First-principles data

crystal	case	method	remark	result
transition state of the gas-phase protolysis MoCp(CO)2(NO) + HCOOH → Mo(HCOO)(CO)2(NO) + CpH	singlet-state reaction	ωB97X-D3(BJ)	-	magnitude of the imaginary wavenumber 1361 cm^-1; sum of Hirshfeld charges on the atoms of the first reactant 0.14 e
gaseous C6H4NO2 (SMILES O=[N+]([O-])c1[c]cccc1)	-	ωB97M-V//ωB97X-D3(BJ)	not checked against measurements	adiabatic EA 2.13 eV
the reaction Al(Me-amd)(CH3)2* → Al(CH3)2* + Me-amd* on Al-terminated θ-CuAl2(001)	Me-amd: N,N'-dimethylacetamidinate	r2SCAN+rVV10//rev-vdW-DF2	the same calculation in rev-vdW-DF2 missed its lab check	forward barrier Ea,fwd, referenced to the adsorbed reactant 0.82 eV; transition-state level on the energy profile, with the gas-phase reactant as zero -1.17 eV
w-AlN:B with B at 16.7% of cation sites	(0001)-oriented film at 0% biaxial strain, single Al40B8N48 special quasirandom structure	r2SCAN+rVV10	not checked against measurements	static relative permittivity εr normal to c at constant strain 8.67; static dielectric tensor component ε33 at fixed strain 10.05